Computed values

Within r2SCAN, the C3Hf2Mo2 (001) surface [C2/m, No. 12] is found to have an electron work function of 3.98 eV.
Within r2SCAN, the Au4Mn (121) surface [I4/m, No. 87] is found to have an electron work function of 4.89 eV.
the NSc2 (0001) surface [R-3m, No. 166] was studied in PBEsol, where its electron work function equals 4.32 eV.
the Au5Mn2Pd5 (31-3) surface [C2/m, No. 12] was studied in r2SCAN, where its electron work function equals 4.94 eV.
Within r2SCAN, the Al9Cu4Sc11 (110) surface [Cmmm, No. 65] is found to have an electron work function of 3.36 eV.
Within r2SCAN, the (110) surface of Y4Ge2N [I4/mmm] is found to have an electron work function of 2.02 eV.
Within r2SCAN, the Hf4MoN4 (100) surface [I4/m, No. 87] is found to have an electron work function of 2.68 eV.
the Ge4Nb5 (100) surface [Pnma, No. 62] was studied in PBEsol, where its electron work function equals 4.11 eV.